Calculated properties

Compound & Case & Functional & Remark & Result \\
\hline
α-cristobalite SiO2(101) with 4.9 single silanols per nm² & gain peak (mostly the O-H stretch of weakly hydrogen-bonded OH bonded to Si; the 2nd highest in wavenumber of 3 such) in the infrared difference spectrum (after less before, reacting groups only, field normal to the surface, 20 cm-1 line width) of the step Hf-O-H* + ZrCl4 → Hf-O-ZrCl3* + HCl (earlier: HfCl4 binds at O-H and loses Cl as HCl, then H2O replaces the grafted group's Cl with OH, releasing HCl (three times)), 1.6 nm² cell & r2SCAN+rVV10 & not checked against measurements; the product may have lower forms & infrared intensity gained (per cell, as that of one line of the same height) 140 km/mol \\
aluminium nitride (AlN) & magnesium at the aluminum position neighboring boron at the aluminum position (Mg$_{Al}$–B$_{Al}$), charge +1, spin 1, about Cs symmetry, nucleus: Al with 4 N at 1.87 to 1.91 Å, 6.03 Å from the atom with the most spin & PBEsol on HSE06 geometries & - & quadrupole coupling eQVzz/h of ²⁷Al 4.32 MHz; net spin on the atom (in its Voronoi cell) 0.003 electrons \\